{"formula": "Na2InScSe4", "sg": "I-4", "xc": "PET-OMAD-S+D3(BJ) (machine-learned potential)", "remark": "doubtful: it relaxed to a cell whose proportions differ from the given one's by over 8%", "volume per atom [Å^3/atom]": 26.4}
{"formula": "KReF6", "sg": "Fm-3m", "xc": "DFT (r2SCAN)", "spin polarization ratio near the Fermi energy [%]": 100, "largest local magnetic moment (spin contribution) [μ_B]": 1.686}
{"formula": "BaSr3Ce2O6", "sg": "C2", "xc": "DFT (PBEsol)", "net magnetic moment μ [Bohr magnetons per atom]": 0.17}
{"formula": "K2InBiCl6", "sg": "R3", "xc": "MACE-MPA-0 (machine-learned potential)", "volume per atom [Å^3/atom]": 36.1}